- CaLaGa3O7 (Cmm2): r2SCAN meta-GGA (remark: has imaginary modes; without LO-TO splitting) maximum zone-center phonon frequency (no LO-TO splitting) 798 cm⁻¹
- lithium strontium orthophosphate (P6₁), 300 K: r2SCAN meta-GGA median mean free path Λ of thermal energy carriers 22 nm, median group speed of heat-conducting phonon modes 3.1 km/s, median lifetime of heat-carrying phonons 7.8 ps
- ruthenium silicide RuSi₂ (Cmce): r2SCAN meta-GGA mean on-site interatomic force constant (IFC) for Ru 320 N/m, mean on-site interatomic force constant (IFC) for Si 206 N/m
- magnesium indium fluoride MgInF₅ (C2/c): r2SCAN meta-GGA (remark: without LO-TO splitting) maximum zone-center phonon frequency (no LO-TO splitting) 595 cm⁻¹
- barium ytterbium bismuth oxide Ba₂YbBiO₆ (R3̄): r2SCAN meta-GGA (remark: without LO-TO splitting) maximum zone-center phonon frequency (no LO-TO splitting) 676 cm⁻¹
- NbNiLaBaO₆ (P1): r2SCAN+U and HSE06 (remark: signs depend on the cell's orientation) piezo constant e11 -0.88 C/m2, piezo constant e12 0.34 C/m2, piezo constant e13 -0.45 C/m2, piezo constant e14 -0.01 C/m2, piezo constant e15 -0.25 C/m2, piezo constant e16 0.09 C/m2
- Cu2O(SeO3) (P21/c): r2SCAN and HSE06 maximum polar-mode LO frequency ω_LO 814 cm⁻¹
- CsHSi2O5 (Pnma), electrons: r2SCAN + spin-orbit coupling thermopower at 600 K for a doping level of 1e+18 cm⁻³ -495 μV K⁻¹, thermopower at 600 K for a doping level of 1e+19 cm⁻³ -300 μV K⁻¹, thermopower at 600 K for a doping level of 1e+20 cm⁻³ -127 μV K⁻¹